Simulation summary

amorphous In-Ga-Zn oxide (In:Ga:Zn = 1:2:1), O atom (bonded to 2 In, 1 Ga and 1 Zn; 2.74 Å from the defect) at an O vacancy holding two H (charge 0; as two H on metals; the missing O was bonded to 1 Ga and 3 Zn; nearest metals Zn at 1.7 Å, Zn at 1.9 Å, Zn at 1.9 Å, Ga at 2.4 Å and In at 3.5 Å) | LAK on r2SCAN geometries (remark: such values missed their lab check; a learned potential made the glass; includes a lasting rearrangement of the glass) | ¹⁷O C_Q 1.29 MHz
the gas-phase ion-pair formation e⁻ + MoCpBr → MoBr⁺ + Cp⁻ + e⁻ | PBE0-D3(BJ)//ωB97X-D3(BJ) (remark: not checked against measurements) | Eth (thermochemical, 0 K) 10.03 eV
SiO2/4H-SiC(1-100), Si atom (bonded to 1 O at 1.64 Å and 3 C at 1.85 to 1.91 Å; 1.8 Å from the defect's centre; 0.1 Å into the 4H-SiC from the interface) at a C dangling bond (backed by three Si) (charge 0; spin moment 1 μB; 0.4 Å into the 4H-SiC from the interface) in a stack | r2SCAN ΔSCF on HSE06 geometries (remark: atoms' shifts narrowly missed their lab check; one small model of the interface; the mean of any spin-split line; the frozen core made Si's shifts 12% too large in test molecules) | EB(Si 2p, with defect) − EB(Si 2p, same atom without defect) -0.08 eV
amorphous In-Ga-Zn oxide (In:Ga:Zn = 1:3:6), Ga atom (bonded to 4 O; 3.61 Å from the defect) at interstitial H (charge -1; as H on metal; nearest metals Zn at 1.6 Å, Zn at 1.7 Å, Zn at 2.7 Å, Zn at 3.0 Å and Zn at 3.0 Å) | HSE06 on r2SCAN geometries (remark: such values missed their lab check; a learned potential made the glass; usually not the lowest form at this charge) | C_Q(⁷¹Ga) -19.5 MHz
Si-Si bond-breaking attack of OH⁻(aq) on the Si(OH)3-SiH3 cluster model of silicon, associative attack at 1 molar etchant, with 4 more water molecules included explicitly | ωB97M-V/C-PCM//B3LYP-D4 (remark: this method missed its lab check) | Gibbs free energy of association of the separated reactants into the reactant complex at 25 °C -25.1 kJ mol⁻¹ | relative Gibbs energy of TS1 (Si-O formation, 25 °C, separated reactants taken as zero) 28.0 kJ mol⁻¹ | ΔGIM relative to the sum of the isolated reactants (adduct intermediate, T = 25 °C) 9.0 kJ mol⁻¹ | G_rel(TS2) for Si-Si scission and H transfer (T = 25 °C, isolated reactants = 0) 15.3 kJ mol⁻¹ | relative Gibbs energy of the post-reaction complex (25 °C, separated reactants as zero) -123.2 kJ mol⁻¹
the reaction Mo(NH2)I2* → Mo(NH2)I* + I* on Mo/N-terminated β-Mo2N(001) | r2SCAN+rVV10//rev-vdW-DF2 (remark: the same calculation in rev-vdW-DF2 missed its lab check; the program warned about an electronic state) | Ea from the adsorbed reactant 0.20 eV
decomposition of the HI adsorbate to H and I adatoms on mixed Al/Ir-terminated IrAl(110) | harmonic transition-state theory on rev-vdW-DF2 (remark: this method missed its lab check on barriers; the saddle is mainly another motion than the bond's breaking) | log10 k_fwd (s⁻¹) at 200 °C 12.2 | log10 k_fwd (s⁻¹) at 300 °C 12.2 | log10 k_fwd (s⁻¹) at 400 °C 12.2 | log10 of the reverse rate constant in s⁻¹ at 300 °C, per site at unit coverages -3.5 | log10 of the reaction probability per gas-surface collision at 300 °C 0.0
the reaction CHNH* → HCN* + H* on Ni-terminated δ-Ni2Si(100) (axes b < a < c) | harmonic transition-state theory on rev-vdW-DF2 (remark: this method missed its lab check on barriers) | log10 k_fwd (s⁻¹) at 200 °C 0.4 | log10 k_fwd (s⁻¹) at 300 °C 2.7 | log10 k_fwd (s⁻¹) at 400 °C 4.3 | log10 of the reverse rate constant in s⁻¹ at 300 °C, per site at unit coverages 4.3